formula, case, functional, remark, ¹⁷O quadrupole coupling C_Q (eQV_zz/h) [MHz]
amorphous InGaZnO4, "O atom (bonded to 1 Ga and 2 Zn at 1.80 to 1.98 Å), defect-free, quenched sample 8", LAK on r2SCAN geometries, such values missed their lab check; a learned potential made the glass, 4.11